Calculated properties

Nb5Se2 (I4/mmm) was studied in HSE12, where its density of states within about 0.2 eV of the Fermi level equals 0.470 states/eV per atom. Within r²SCAN, cubic Cu3N (+1.6% biaxial (110) strain at constant perpendicular cell length) is found to have an energy relative to the unstrained cell of 5.907 meV/atom and a mean in-plane stress, positive in tension of 4.187 GPa. Within GGA-PBEsol, Y3Ni2Ag3 (P-62m) (biaxial ε_∥ = +2%, (0001) plane) is found to have a volume of 19.9 Å³ per atom. Within EAM (force field), ordered W1.5Mo1.5Pt (P-4m2) is found to have a bulk modulus of 157 GPa.